{"formula": "Y₂AsN₃", "sg": "Cm", "xc": "HSE06 with spin-orbit coupling where it matters, averaged at 300 K, over all directions", "direction-averaged hole mass from HSE06 [m0]": 0.72}